Calculated properties

When a (110)-oriented CrRu5Al4 surface (No. 123) (film 6.3 angstroms in thickness) is calculated with GGA-PBEsol, the specific surface energy is 2.6 J/m². We ran r²SCAN on a neutral Mg vacancy (next to 3 S and 1 Se) in Mg2Cd5S5Se2 (Cm) (28-atom cell) (remark: doubtful: the moment doesn't fit the electron count, so bands are partly filled on this k-mesh) and found that its M_tot per cell is 1.392 Bohr magnetons and its maximum site-projected spin moment is 0.304 Bohr magnetons. We ran rVV10 on a nanosheet of Pt3TeS5 (No. 8) (1-layer-thick film) (remark: doubtful) and found that its valence band maximum below the vacuum level is 5.5 eV. We ran HSE on Ba5In2Sn (No. 69) and found that its average DOS within approximately ±0.4 eV of the Fermi level is 0.842 states/eV per atom.